According to PW6B95-D3(BJ)//ωB97X-D3(BJ), the gas-phase proton-transfer reaction Nb(CH<sub>3</sub>)<sub>3</sub>Cl<sub>2</sub> + HCl → Nb(CH<sub>3</sub>)<sub>2</sub>Cl<sub>3</sub> + CH<sub>4</sub> (remark: the same calculation in ωB97M-V missed its lab check on activation energies) has an activation enthalpy at 298 K (from separated reactants, singlet path) of 33.8 kJ/mol.
At the ωB97M-V//ωB97X-D3(BJ) level, the gas-phase oxidative addition CoCp(CO) + NH3 → CoH(NH2)Cp(CO) (remark: this method missed its lab check on activation energies) shows an activation enthalpy at 298 K (from separated reactants, triplet path) of 132.3 kJ/mol.
According to ωB97M(2)//PBE0-D3(BJ), the gas-phase reaction Ge(NEt2)4 + H2S → Ge(NEt2)3(SH) + HNEt2 (remark: not checked against measurements; a lower saddle may have been missed; the barrier from the reactants' complex may be much higher) has an activation enthalpy at 298 K (one step, from separated reactants) of 103.5 kJ/mol.
At the r2SCAN-D4//PBE0-D3(BJ) level, the gas-phase reaction In(Me-amd) + H2O → In(OH) + HMe-amd (Me-amd: N,N'-dimethylacetamidinato) (remark: not checked against measurements; the saddle lies below the separated products; the reactants first form a complex; the barrier from the reactants' complex may be much higher) shows an activation enthalpy at 298 K (one step, from separated reactants) of -33.6 kJ/mol.
At the CCSD(T)//PBE0-D3(BJ) level, the gas-phase reaction Ga(OMe)3 → GaH(OMe)2 + HCHO (remark: not checked against measurements) shows an activation enthalpy at 298 K (one step) of 173.6 kJ/mol.
According to CCSD(T)//ωB97X-D3(BJ), the bimolecular gas-phase exchange SiF<sub>4</sub> + BH<sub>3</sub> → SiHF<sub>3</sub> + BH<sub>2</sub>F (remark: not checked against measurements) has an activation enthalpy at 298 K (from separated reactants, singlet path) of 70.2 kJ/mol.
According to PW6B95-D3(BJ)//ωB97X-D3(BJ), the gas-phase reaction HfCp2Cl2 + cyclo[NHSiH2NHSiH2] → Hf(cyclo[NSiH2NHSiH2])CpCl2 + CpH (second reactant: a molecular model of a silazane ring of two Si; surface modeled: silicon nitride) (remark: not checked against measurements; a structure keeps a stray imaginary mode) has an activation enthalpy at 298 K (from separated reactants, singlet path) of 116.3 kJ/mol.
At the ωB97M-V//PBE0-D3(BJ) level, the gas-phase reaction ZrCl3(OEt) → ZrHCl3 + MeCHO (remark: not checked against measurements; the saddle lies below the separated products) shows an activation enthalpy at 298 K (one step) of 209.1 kJ/mol, a Gibbs energy of activation at 298 K and 1 bar (one step) of 210 kJ/mol, a Gibbs energy of activation at 500 K and 1 bar (one step) of 209 kJ/mol and a Gibbs energy of activation at 700 K and 1 bar (one step) of 208 kJ/mol.
At the PW6B95-D3(BJ)//ωB97X-D3(BJ) level, the gas-phase oxidative addition Ru(C2H5)Cp(CO) + CH3OH → RuH(C2H5)(CH3O)Cp(CO) (remark: the same calculation in ωB97M-V missed its lab check on activation energies) shows an activation enthalpy at 298 K (from separated reactants, singlet path) of 95.2 kJ/mol.
At the CCSD(T)//ωB97X-D3(BJ) level, the gas-phase proton-transfer reaction NbF<sub>5</sub> + H<sub>2</sub>O<sub>2</sub> → Nb(OOH)F<sub>4</sub> + HF (remark: the same calculation in ωB97M-V missed its lab check on activation energies; its basis overbinds saddles with such heavy atoms, so the barrier is probably too low) shows an activation enthalpy at 298 K (from separated reactants, singlet path) of 15.2 kJ/mol.
At the CCSD(T)//PBE0-D3(BJ) level, the gas-phase reaction SiEt4 → SiHEt3 + C2H4 (remark: not checked against measurements) shows an activation enthalpy at 298 K (one step) of 365.1 kJ/mol.
At the PBE0-D3(BJ) level, the gas-phase reaction HfCp2(OiPr)2 → HfCp2H(OiPr) + Me2CO (remark: not checked against measurements) shows an activation enthalpy at 298 K (one step) of 205.8 kJ/mol and an activation entropy at 298 K and 1 bar (one step) of -9 J/(mol K).
According to r2SCAN-D4//PBE0-D3(BJ), the gas-phase reaction Ti(NHMe)(NMe2)3 → TiH(NMe2)3 + HN=CH2 (remark: not checked against measurements) has an activation enthalpy at 298 K (one step) of 210.1 kJ/mol.
At the r2SCAN-D4//PBE0-D3(BJ) level, the gas-phase reaction Ti(OMe)3(OiPr) → TiH(OMe)3 + Me2CO (remark: not checked against measurements; the saddle lies below the separated products) shows an activation enthalpy at 298 K (one step) of 183.3 kJ/mol.
At the PBE0-D3(BJ) level, the gas-phase reaction SiH2(NHtBu)2 → SiH(NHtBu) + tBuNH2 (remark: not checked against measurements) shows an activation enthalpy at 298 K (one step) of 277.5 kJ/mol and an activation entropy at 298 K and 1 bar (one step) of 4 J/(mol K).
At the optB88-vdW//PBE0-D3(BJ) level, the gas-phase reaction SiCl3N(C(CH3)(NCH3))(CH3) → CH3NC(CH3)NCH2 + SiHCl3 (remark: the same calculation in ωB97M-V missed its lab check on main-group barriers) shows an activation enthalpy at 298 K (one step) of 217.4 kJ/mol.